DFT results

We ran r2SCAN+rVV10 on InSeCl [Pmmn] and found that its VB1–VB2 splitting at the VBM is 1.09 eV, its smallest vertical gap to the next band up among states near the conduction band edge is 0.05 eV, its minimum splitting between the top two valence bands near the VBM is 0.91 eV and its average in-plane electron effective mass is 0.27 mₑ.

We ran a calculation of effective masses (r2SCAN on HSE06's structure, without spin-orbit coupling) on tetragonal LuMg4O4N [I4/mmm, #139] and found that its VB1–VB2 splitting at the VBM is 0.00 eV, its smallest vertical gap to the next band up among states near the conduction band edge is 0.91 eV, its minimum splitting between the top two valence bands near the VBM is 0.00 eV and its mean m* of the heavier charge carrier (r²SCAN) is 0.29 mₑ.

We ran r2SCAN+rVV10 on rhombohedral ZnIn2S4 [R3m, #160] and found that its VB1–VB2 splitting at the VBM is 0.00 eV, its smallest vertical gap to the next band up among states near the conduction band edge is 1.41 eV, its minimum splitting between the top two valence bands near the VBM is 0.00 eV, its absolute CBM offset between spin channels is 0.00 eV, its abs(E_v↑ − E_v↓) is 0.00 eV and its mean valence-band hole mass parallel to the layers is 0.54 mₑ.

When monoclinic LaIn2I5 [P21/m, #11] is calculated with r2SCAN+rVV10, the VB1–VB2 splitting at the VBM is 0.19 eV, the smallest vertical gap to the next band up among states near the conduction band edge is 0.01 eV, the minimum splitting between the top two valence bands near the VBM is 0.00 eV, the absolute CBM offset between spin channels is 0.00 eV, the abs(E_v↑ − E_v↓) is 0.00 eV and the mean valence-band hole mass parallel to the layers is 0.34 mₑ.

We ran r2SCAN+rVV10 on monoclinic CrBr2 [C2/m, #12] and found that its VB1–VB2 splitting at the VBM is 1.03 eV, its smallest vertical gap to the next band up among states near the conduction band edge is 1.77 eV and its minimum splitting between the top two valence bands near the VBM is 0.86 eV.

When trigonal Mg2InTe2I3 [P3m1, #156] is calculated with r2SCAN+rVV10, the VB1–VB2 splitting at the VBM is 0.00 eV, the smallest vertical gap to the next band up among states near the conduction band edge is 0.66 eV, the minimum splitting between the top two valence bands near the VBM is 0.00 eV and the average in-plane electron effective mass is 0.36 mₑ.

We ran r2SCAN+rVV10 on tetragonal TiSnO3 [P4mm, #99] and found that its VB1–VB2 splitting at the VBM is 3.00 eV, its smallest vertical gap to the next band up among states near the conduction band edge is 0.92 eV and its minimum splitting between the top two valence bands near the VBM is 3.00 eV.

When KCrHfS4 [P2/m] is calculated with r2SCAN, the VB1–VB2 splitting at the VBM is 0.20 eV, the smallest vertical gap to the next band up among states near the conduction band edge is 0.04 eV and the minimum splitting between the top two valence bands near the VBM is 0.15 eV.